Simulation summary

ScWB4 [Pbam, no. 55], temperature: 600, bands: hse06, doping: 20 | Boltzmann transport at a constant relaxation time (r2SCAN's bands fitted to HSE06's, with spin-orbit coupling) | constant-relaxation-time thermoelectric power for 10²⁰ holes/cm³ at 600 K 192 uV/K | hole conductivity effective mass m*_c (p = 10²⁰ cm⁻³, T = 600 K) 0.44 m0 | complexity factor (p-type, 10²⁰ carriers/cm³, 600 K) 3.4 | (S²σ)_max for hole doping (CRTA, τ = 10 fs, T = 600 K) 24.8 μW/(cm K²) | best-axis power factor S²σ at optimal hole doping at 600 K for a relaxation time of 10 fs 61.1 μW/(cm K²) | peak σS² along the most favourable axis relative to σS² along the least favourable axis at equal p-type doping (600 K) 21.7
YAs [P-6m2] | Boltzmann transport at a constant relaxation time (r2SCAN's bands fitted to HSE06's, with spin-orbit coupling) | constant-relaxation-time thermoelectric power for 10²⁰ holes/cm³ at 600 K 50 uV/K | thermoelectric power factor (PF) anisotropy ratio, best/worst axis, with electron doping optimized for the best axis (T = 600 K) 1.0 | complexity factor N_v*K* at an electron doping level of 10²⁰ cm⁻³ and T = 600 K 10.8 | complexity factor (p-type, 10²⁰ carriers/cm³, 600 K) 3.0